First-principles data

Crystal & Symmetry & Functional & Result \\
\hline
Pd$_{6}$Fe$_{2}$B & Fm$\bar{3}$m & r²SCAN & magnetic moment 0.0 μ_B/atom \\
TiBiTlO$_{4}$ & P2$_{1}$/c & r²SCAN & formation energy -2.1 eV/atom \\